Calculated properties

Within r²SCAN, GaIn₂Al₃N₆ (P1) (remark: doubtful: it includes the strain energy of another functional's geometry) is found to have an energy of mixing from AlGaN2 and AlInN2 in the Cm structure of -7.426 meV/atom.